PBEsol predicts that Nb$_6$Re (space group R$\bar{3}$, no. 148) has a computed band gap of 0.0 eV. HSE06 gives Lu$_4$Co$_2$Sn$_5$ (space group C2/m, no. 12) a computed band gap of 0.0 eV.